DFT results

Q: What does r2SCAN+rVV10 give for the etch step *Ga + *OH + HF(g) + HF(g) → *Ga-F + HF(g) + H2O(g) (HF turning OH into H2O, with a second HF as the proton's relay) on hydroxylated β-Ga$_2$O$_3$(010) (5.8 nm⁻² terminal OH, 5.8 nm⁻² bridging OH) (1.37 nm² cell)?
A: The length of the new Ga-F bond in the product is 1.85 Å.